Simulation summary

crystal & symmetry & method & result \\
\hline
Sb$_{2}$(NH$_{3}$)NHCl$_{12}$ & P1 & r2SCAN+D3 & net magnetization 0.00 Bohr magnetons per atom \\
K3Au(N3)2 & P-3m1 & r²SCAN & ε$_{∞}$ (r2SCAN) 2.86 \\
NaLa$_{2}$FeO$_{6}$ & R$\bar{3}$ & r2SCAN+U & ΔE$_{f}$ -2.65 eV atom⁻¹ \\
Mn$_{2}$WO$_{6}$ & P$\bar{3}$1c & GGA-PBE & crystallographic density D$_{x}$ 6.65 g/cc; energy above the convex hull of competing phases 43 meV/atom; cohesive energy (E$_{coh}$) 5.72 eV atom⁻¹ \\